We ran LAK on r2SCAN geometries on an O atom (bonded to 2 In and 1 Zn at 1.94 to 2.07 Å) in amorphous InGaZnO4 of low density (5.53 g/cm³) (defect-free, quenched sample 2) (remark: such values missed their lab check; a learned potential made the glass) and found that its C_Q(¹⁷O) is 4.97 MHz.